Simulation summary

## c-BN, As_i diffusion, path: the lowest for long-range travel, charge -1
r²SCAN results
remark: a rival form or path lies close; not checked against measurements
lowest principal value of the saddle's elastic dipole less the ground state's orientation average (positive if it expands the crystal): -17.3 eV
middle principal value of the saddle's elastic dipole less the ground state's orientation average (positive if it expands the crystal): -2.7 eV
highest principal value of the saddle's elastic dipole less the ground state's orientation average (positive if it expands the crystal): 21.1 eV

## amorphous oxide with a metal composition of In:Ga:Zn = 1:1:2, In atom (bonded to 5 O; to 6 O without the defect; 2.44 Å from the defect) at an O vacancy (charge 0; the missing O was bonded to 2 In and 2 Zn; nearest metals Zn at 1.6 Å, In at 1.9 Å, In at 2.4 Å, Zn at 2.6 Å and Ga at 3.3 Å)
LAK on r²SCAN geometries results
remark: such values missed their lab check, which had only other elements; a learned potential made the glass
quadrupole coupling C_Q of ¹¹⁵In: 136 MHz

## fluorinated m-ZrO2(-111) with 18.0 F/nm², reaction Zr* + NH3(g) → Zr(NH3)* at a top Zr atom (originally bonded to 6 F; already out on the surface, 6.4 Å from its lattice site), in a rebuilt form of the surface, 1.33 nm² cell
r²SCAN+rVV10 results
remark: not checked against measurements; includes a rearrangement of the surface; the surface has many rebuilt forms, and lower ones may exist; the surface is metastable, as it has a lower form
reaction energy of the ligand's uptake: -1.46 eV

## pristine ruthenium (0001) substrate, C atom (in C6H14NSi; bonded to 3 H and C; one of 4 alike) of reacted SiH3(NiPr2) (split into C6H14NSi (on Ru) and 3 × H (on Ru)), coverage 0.99 per nm²
r²SCAN ΔSCF on r²SCAN+rVV10 geometries results
remark: not checked against measurements; other products may be lower
initial-state part of the C 1s shift (relative to C bonded to 3 H and C in gaseous SiH3(NiPr2), after adding the adsorbate-free surface's work function): 0.83 eV

## gaseous CoCp(CO)(NCMe), name: (acetonitrile)(carbonyl)(cyclopentadienyl)cobalt
B2GP-PLYP-D3(BJ)//ωB97X-D3(BJ) results
remark: not checked against measurements; the double hybrid and the other functionals disagree; a ground state's spin is unsure; the ion may have a lower form
adiabatic electron affinity (the anion is in loosely held pieces): -0.43 eV

## Si-rich a-SiN:H with 13 at.% H (Si52N56H16 model), reaction Si-Si + HCl → Si-Cl + H-Si of one molecule with one Si-Si bond, at one 2.43 Å bond picked for a low transition state, with the attacked Si bonded to 3 N and 1 Si, and the leaving Si to 1 H, 2 N and 1 Si at angles of 106°, 110° and 117° to the bond, at the transition state
r²SCAN+rVV10 results
remark: the glass is a bond-switching model; the highest of 2 saddles; the attacked bond doesn't fully break; a higher saddle may lie on the way
imaginary wavenumber with the rest of the glass held still: 831 cm-1
distance from the attacked Si to the leaving Si: 2.71 Å
distance from the attacked Si to the molecule's Cl: 3.55 Å
distance from the molecule's Cl to the transferred H: 1.74 Å
distance from the leaving Si to the transferred H: 1.85 Å

## amorphous InGaO_x (In/Ga = 2/1), In atom (with a share of the trapped electrons; neighbours O at 2.14, 2.20 and 2.38 Å; nearest metal In at 3.33 Å; 2.53 Å from the defect) at interstitial H (charge -1; as a hydroxyl; nearest metals Ga at 2.4 Å, In at 2.5 Å, In at 2.7 Å, In at 2.9 Å and In at 3.0 Å)
r²SCAN ΔSCF results
remark: not checked against measurements; a learned potential made the glass; the structure isn't a minimum in HSE06; it may ionize in a larger cell; metals trap two of the electrons, and in HSE06 such forms are almost never as stable as charge +1; without the cell's charged background, about 0.2 eV higher per unit of positive charge
core-level In 3d binding-energy shift (relative to its element's mean in the defect-free film): -1.19 eV

## Si3H8* → SiH3SiHSiH3* + H* on Ru/Si-terminated CsCl-type RuSi(110) with 7.2 Cl/nm² preadsorbed, 0.97 nm² cell
harmonic transition-state theory on r²SCAN+rVV10//rev-vdW-DF2 results
remark: the same calculation in rev-vdW-DF2 missed its lab check on clean surfaces' barriers; the barrier may be too high, as the path starts above the reactants' lowest state; the surface itself rearranges; any barrier to entering the layer is left out
log10 of the reaction probability per collision from the gas (300 °C, if the layer doesn't block it): 0.0